First-principles data

| compound | symmetry | method | remark | net spin moment [μ_B/atom] |
|---|---|---|---|---|
| Ca₄Fe₉O₁₇ | C2 | r²SCAN | the magnetic order is undecided | 0.47 |
| Lu₂Se₂S | Fddd | r2SCAN+rVV10 | - | 0.00 |
| hexagonal nickel antimonide | - | r²SCAN | - | 0.00 |
| cubic LaCuO₃ | - | r2SCAN+U | - | 0.00 |